First-principles data

1. MgMnTe2 (space group R3m): r²SCAN+rVV10 main component V<sub>zz</sub> of the EFG tensor at Mg 0.069 ×10²¹ V/m², Mg quadrupolar asymmetry parameter η<sub>Q</sub> 0.47, Mg quadrupolar coupling constant C<sub>Q</sub> (absolute value) 0.330 MHz, highest Mg NQR frequency 0.095 MHz, main component V<sub>zz</sub> of the EFG tensor at Mn -0.199 ×10²¹ V/m², Mn quadrupolar asymmetry parameter η<sub>Q</sub> 0.10
2. Na3 O5 Re1 (space group #152): r²SCAN main component V<sub>zz</sub> of the EFG tensor at Re -40.8 ×10²¹ V/m², Re quadrupolar asymmetry parameter η<sub>Q</sub> 0.74, Re quadrupolar coupling constant C<sub>Q</sub> (absolute value) 1916 MHz, highest Re NQR frequency 529 MHz
3. oxammite ((NH<sub>4</sub>)<sub>2</sub>C<sub>2</sub>O<sub>4</sub>·H<sub>2</sub>O): r²SCAN+rVV10 main component V<sub>zz</sub> of the EFG tensor at C 3.77 ×10²¹ V/m², C quadrupolar asymmetry parameter η<sub>Q</sub> 0.24, main component V<sub>zz</sub> of the EFG tensor at N 0.122 ×10²¹ V/m², N quadrupolar asymmetry parameter η<sub>Q</sub> 0.54, N quadrupolar coupling constant C<sub>Q</sub> (absolute value) 0.060 MHz, highest N NQR frequency 0.053 MHz
4. Ba2SbAs (space group Cm): r²SCAN+rVV10 main component V<sub>zz</sub> of the EFG tensor at Sb 44.0 ×10²¹ V/m², Sb quadrupolar asymmetry parameter η<sub>Q</sub> 0.01, Sb quadrupolar coupling constant C<sub>Q</sub> (absolute value) 577 MHz, highest Sb NQR frequency 173 MHz, main component V<sub>zz</sub> of the EFG tensor at As 28.1 ×10²¹ V/m², As quadrupolar asymmetry parameter η<sub>Q</sub> 0.01
5. Ge1 Pd5 Ti6 (space group #65): r²SCAN main component V<sub>zz</sub> of the EFG tensor at Ge -8.69 ×10²¹ V/m², Ge quadrupolar asymmetry parameter η<sub>Q</sub> 0.15, Ge quadrupolar coupling constant C<sub>Q</sub> (absolute value) 41.2 MHz, highest Ge NQR frequency 6.85 MHz
6. Cs2 N4 O12 Pd1 (space group #14): r²SCAN main component V<sub>zz</sub> of the EFG tensor at Cs 5.96 ×10²¹ V/m², Cs quadrupolar asymmetry parameter η<sub>Q</sub> 0.72, Cs quadrupolar coupling constant C<sub>Q</sub> (absolute value) 0.495 MHz, highest Cs NQR frequency 0.100 MHz
7. Sc2Zr4In3 (space group C2/m): r²SCAN main component V<sub>zz</sub> of the EFG tensor at Sc -3.08 ×10²¹ V/m², Sc quadrupolar asymmetry parameter η<sub>Q</sub> 0.18, Sc quadrupolar coupling constant C<sub>Q</sub> (absolute value) 16.4 MHz, highest Sc NQR frequency 3.50 MHz
8. Ca1 H2 K2 Mg5 O24 Si8 (space group #5): r²SCAN main component V<sub>zz</sub> of the EFG tensor at Ca 3.42 ×10²¹ V/m², Ca quadrupolar asymmetry parameter η<sub>Q</sub> 0.92, Ca quadrupolar coupling constant C<sub>Q</sub> (absolute value) 3.38 MHz, highest Ca NQR frequency 0.658 MHz, main component V<sub>zz</sub> of the EFG tensor at H 4.84 ×10²¹ V/m², H quadrupolar asymmetry parameter η<sub>Q</sub> 0.01
9. Si6 Ti1 W2 (space group #21): r²SCAN main component V<sub>zz</sub> of the EFG tensor at Ti -2.82 ×10²¹ V/m², Ti quadrupolar asymmetry parameter η<sub>Q</sub> 0.05, Ti quadrupolar coupling constant C<sub>Q</sub> (absolute value) 16.8 MHz, highest Ti NQR frequency 3.61 MHz, main component V<sub>zz</sub> of the EFG tensor at W -7.62 ×10²¹ V/m², W quadrupolar asymmetry parameter η<sub>Q</sub> 0.57
10. Ge1 Ni2 Si1 (space group #31): r²SCAN main component V<sub>zz</sub> of the EFG tensor at Ge -5.95 ×10²¹ V/m², Ge quadrupolar asymmetry parameter η<sub>Q</sub> 0.67, Ge quadrupolar coupling constant C<sub>Q</sub> (absolute value) 28.2 MHz, highest Ge NQR frequency 4.52 MHz, main component V<sub>zz</sub> of the EFG tensor at Si 2.33 ×10²¹ V/m², Si quadrupolar asymmetry parameter η<sub>Q</sub> 0.94
11. Hg1 K2 Rb2 Sb2 (space group #166): r²SCAN+rVV10 main component V<sub>zz</sub> of the EFG tensor at Rb 5.77 ×10²¹ V/m², Rb quadrupolar asymmetry parameter η<sub>Q</sub> 0.00, Rb quadrupolar coupling constant C<sub>Q</sub> (absolute value) 18.6 MHz, highest Rb NQR frequency 9.31 MHz, main component V<sub>zz</sub> of the EFG tensor at K 0.65 ×10²¹ V/m², K quadrupolar asymmetry parameter η<sub>Q</sub> 0.00
12. C<sub>14</sub>H<sub>16</sub>CdN<sub>2</sub>O<sub>6</sub> (space group #14): r²SCAN+rVV10 main component V<sub>zz</sub> of the EFG tensor at N -7.41 ×10²¹ V/m², N quadrupolar asymmetry parameter η<sub>Q</sub> 0.23, N quadrupolar coupling constant C<sub>Q</sub> (absolute value) 3.66 MHz, highest N NQR frequency 2.96 MHz, main component V<sub>zz</sub> of the EFG tensor at Cd -5.10 ×10²¹ V/m², Cd quadrupolar asymmetry parameter η<sub>Q</sub> 0.67